Simulation summary

crystal & symmetry & theory & enthalpy of formation [eV per atom] \\
\hline
Mg₂ZrCo & P4mm & DFT (r2SCAN) & -0.05 \\
BaCuScSe3 & P21/m & r2SCAN+rVV10 & -1.72 \\